Computed values

Q: What does DFT-r2SCAN give for HfScGe2N5 (P-1)?
A: The magnetization M is 0.00 μB/atom.

Task: estimate the r2SCAN+U result for WNiSiO6 (P-1) (remark: the magnetic order is undecided).
Answer: magnetization M 0.11 μB/atom

Task: estimate the DFT-r2SCAN result for In9Ti5Ge6 (P21).
Answer: magnetization M 0.00 μB/atom

Q: What does r2SCAN+rVV10 give for MgSi2Se5 (I-4m2)?
A: The magnetization M is 0.00 μB/atom.

Q: What does DFT-r2SCAN give for Cu3SrSbO5 (C2/c)?
A: The magnetization M is 0.00 μB/atom.

Q: What does DFT-r2SCAN give for MoZn3O5 (P3)?
A: The magnetization M is 0.00 μB/atom.

Task: estimate the r2SCAN+rVV10 result for BaSb2F12 (barium hexafluoroantimonate) (P-1).
Answer: magnetization M 0.00 μB/atom

Task: estimate the DFT-r2SCAN result for alpha-rubidium azide.
Answer: magnetization M 0.00 μB/atom

Task: estimate the DFT-r2SCAN result for AlB3C3 (C2/m).
Answer: magnetization M 0.00 μB/atom

Task: estimate the DFT-r2SCAN result for BaTa3GaN (P4/nmm).
Answer: magnetization M 0.00 μB/atom

Task: estimate the DFT-r2SCAN result for Fe8ScLuB2 (P6/mmm).
Answer: magnetization M 1.38 μB/atom

Q: What does DFT-r2SCAN give for Ca2C (P42/mnm)?
A: The magnetization M is 0.00 μB/atom.

Q: What does DFT-PBEsol give for Ti4O (Cmce)?
A: The magnetization M is 0.00 μB/atom.

Q: What does DFT-r2SCAN give for AgTa3Si (P4/mbm)?
A: The magnetization M is 0.00 μB/atom.

Task: estimate the r2SCAN+rVV10 result for WBi (P-4m2).
Answer: magnetization M 0.00 μB/atom

Task: estimate the DFT-r2SCAN result for Ni4AlAs3 (P-6m2).
Answer: magnetization M 0.00 μB/atom

Q: What does DFT-r2SCAN give for TbH3 (terbium trihydride) (Pmmn) (remark: 4f moments left out)?
A: The magnetization M is 0.00 μB/atom.

Q: What does DFT-r2SCAN give for Zr3O2 (R-3c)?
A: The magnetization M is 0.00 μB/atom.

Q: What does DFT-r2SCAN give for In3AgCu2 (Fmm2)?
A: The magnetization M is 0.00 μB/atom.

Q: What does DFT-r2SCAN give for Hf3PtC2 (P63/mmc)?
A: The magnetization M is 0.00 μB/atom.

Q: What does DFT-r2SCAN give for V3CS2 (P63/mmc)?
A: The magnetization M is 0.00 μB/atom.

Task: estimate the DFT-r2SCAN result for FeSe2 (I-42d).
Answer: magnetization M 0.00 μB/atom

Task: estimate the r2SCAN+U+rVV10 result for SnCoF4 (Pna21).
Answer: magnetization M 0.00 μB/atom

Q: What does DFT-r2SCAN give for Y9C (R-3m)?
A: The magnetization M is 0.00 μB/atom.

Task: estimate the r2SCAN+U result for LiVF3 (R3c).
Answer: magnetization M 0.60 μB/atom

Q: What does r2SCAN+rVV10 give for Bi2FeTe5 (P1)?
A: The magnetization M is 0.00 μB/atom.

Q: What does DFT-r2SCAN give for TiInO (Pmmn)?
A: The magnetization M is 0.00 μB/atom.

Task: estimate the DFT-r2SCAN result for MgSi3 (P21/c).
Answer: magnetization M 0.00 μB/atom

Task: estimate the DFT-r2SCAN result for Ti2CuSn (I4/mcm) (remark: the magnetic order is undecided).
Answer: magnetization M 0.00 μB/atom

Q: What does DFT-r2SCAN give for WAlCaSr2N5 (P1)?
A: The magnetization M is 0.00 μB/atom.

Task: estimate the DFT-r2SCAN result for TcTi2O6 (Pm).
Answer: magnetization M 0.00 μB/atom

Task: estimate the DFT-r2SCAN result for MgB7 (magnesium heptaboride) (Amm2).
Answer: magnetization M 0.00 μB/atom